Calculated properties

A Te dopant on an O site (Te_O) in zincite (ZnO) (charge +1, spin 1/2, about C1 symmetry, nucleus: Zn with 3 O at 1.94 to 1.95 Å and 1 Te at 2.64 Å, 2.64 Å from the atom with the most spin) was studied in PBEsol on HSE06 geometries (remark: the isotropic part lacks core polarization), where its ⁶⁷Zn Fermi contact parameter a equals -16.5 MHz and its axial component (A∥ − A_iso)/2 of the ⁶⁷Zn hyperfine tensor equals 5.42 MHz.
Within r2SCAN, WC (P-6m2) (WC-type structure, in shear on (11-22) along [-1-123], other stresses relaxed) is found to have a normal strain εn across the shear plane at γ = 21% of 1.9 %, a normal strain εn across the shear plane at γ = 24.5% of 3.2 %, a normal strain εn across the shear plane at γ = 28% of 4.8 % and a normal strain εn across the shear plane at γ = 31.5% of 6.8 %.
three-coordinated Ge defect (2 × Ge, 1 × O neighbors) near the interface of Ge(001) with GeO₂ (0.9 Å into the Ge from interface 1, total charge 0, reaction: Ge-F + H2O → Ge-OH + HF) was studied in HISS (remark: one path at one site in one model; not checked against measurements), where its E(initial) w.r.t. isolated passivated site (q = 0) + gas-phase H₂O equals 0.02 eV and its ΔE of the final state (reference: passivated site alone at q = 0 and free H₂O) equals 0.15 eV.
Within rev-vdW-DF2//r2SCAN+rVV10, the removal of one surface atom as H2O(g) on structurally rearranged, initially clean (001) face of monoclinic ZrO₂ that has adsorbed 2.8 HCl molecules per square nanometer (1.07 nm² cell) (remark: not checked against measurements; a rebuilt layer, which a real surface needn't reach; an upper bound) is found to have a removal energy at the easiest site found, with any ligands taken from the surface of 1.81 eV.
A Zn atom (bonded to 4 O; 2.31 Å from the defect) at interstitial H (charge +1; as a hydroxyl; nearest metals Zn at 2.3 Å, In at 2.4 Å, Ga at 2.6 Å, In at 2.6 Å and Ga at 2.8 Å) in a-InGaZnO (In:Ga:Zn = 1:2:1) was studied in r2SCAN (remark: not checked against measurements; a learned potential made the glass; without the cell's charged background, about 0.2 eV higher per unit of positive charge; with the core hole its sign may differ), where its initial-state ΔBE(Zn 1s) vs. the Zn mean in the defect-free film equals -0.10 eV and its Zn 1s BE shift (initial state only, same atom, defective minus pristine) equals 0.36 eV.
Within ωB97X-D3(BJ), gaseous BBr3(NHMe2)⁺ (doublet, cation of: tribromo(dimethylamine)boron) is found to have a highest bromine atomic spin population (Hirshfeld) of 0.49 and a Hirshfeld spin population on the dimethylamine ligand of 0.01.
4H-SiC:Cd (P63mc, 1.56% of C sites, [Cd] = 7.6×10²⁰ cm⁻³) (periodic array of neutral dopants, site beside 4 Si (hexagonal), at the undoped r2SCAN lattice, site symmetry 3m, no spin-orbit coupling) was studied in r2SCAN (remark: not checked against measurements; one dopant per cell can't show mixed charge states), where its no. of free carriers per dopant (host conduction or valence band) equals 0.00.
a freestanding (010)-oriented Hf₀.₅Zr₀.₅O₂ thin film 6 cation layers thick, cut from the ferroelectric orthorhombic Pca2_1 phase (polar axis c, Hf and Zr in alternate planes, 2×1 cell, bare, doped with 2 N for O and 1 O vacancy per 53 Å² cell, dopants in the middle layers) was studied in r2SCAN+rVV10 (remark: not checked against measurements; the doped film is only metastable), where its average change in bond vectors upon doping, cation layer 1 counted inward from the surface, mean over both sides equals 0.17 angstrom, its average change in bond vectors upon doping, cation layer 2 counted inward from the surface, mean over both sides equals 0.41 angstrom and its average change in bond vectors upon doping, cation layer 3 counted inward from the surface, mean over both sides equals 0.27 angstrom.
Within LAK ΔSCF on r2SCAN geometries, an O atom (neighbours Zn at 1.94 Å (which has 4 O), Zn at 2.06 Å (4 O), Zn at 2.07 Å (4 O), In at 2.19 Å (5 O); 1.76 Å from the defect) at an O vacancy holding one H (charge +1; as H on metal; the missing O was bonded to 2 In and 2 Zn; nearest metals Zn at 1.9 Å, In at 2.0 Å, Zn at 2.3 Å, In at 2.4 Å and Zn at 3.3 Å) in a-InZnO (In:Zn = 1:2) (remark: not checked against measurements; a learned potential made the glass; without the cell's charged background, about 0.2 eV higher per unit of positive charge) is found to have a core-electron binding energy shift ΔCEBE of O 1s from the O mean in the defect-free film of 0.08 eV.
Ruddlesden-Popper Ca5Zr4O13 (stress-free, space group Cmc21, the ideal Ruddlesden-Popper cell's axes a ≤ b, single domain at 0 K and fixed strain) was studied in r2SCAN+rVV10 with PBEsol's Born charges and ε∞ (remark: not checked against measurements), where its εr along c between E = −1 and +1 MV/cm equals 27.7, its induced polarization along c at 1 MV/cm equals 2.37 μC/cm2 and its ESD at 1 MV/cm along c equals 1.18 J/cm³.
Within LAK on r2SCAN geometries, an In atom (with a share of the trapped electrons; neighbours O at 2.14, 2.26, 2.27 and 2.34 Å; nearest metal In at 3.00 Å; 4.72 Å from the defect) at interstitial H (charge -1; as a hydroxyl; nearest metals In at 2.4 Å, Zn at 2.4 Å, In at 2.5 Å, Ga at 2.6 Å and In at 3.1 Å) in a-InGaZnO (In:Ga:Zn = 3:2:1) (remark: such values missed their lab check, which had only other elements; a learned potential made the glass; metals trap two of the electrons, and in HSE06 such forms are almost never as stable as charge +1) is found to have an indium-115 quadrupolar coupling C_Q of 283 MHz and a η (EFG) of 0.65.
Within rev-vdW-DF2, a bilayer of WSiGeN4 (N-Ge-N-W-N-Si-N from the bottom) on WSi2N4 in AbBcBbA AcCbCcA stacking (sites lettered from the bottom, anions in capitals, strained to a common lattice) (remark: not checked against measurements) is found to have an energy relative to AbBcBbA BaAcAaB stacking of 72.71 meV per unit cell, a distance from the top atomic plane of the lower layer to the bottom atomic plane of the upper layer of 3.427 angstrom and a change in electrostatic potential from the bottom vacuum to the top vacuum of 534.9 mV.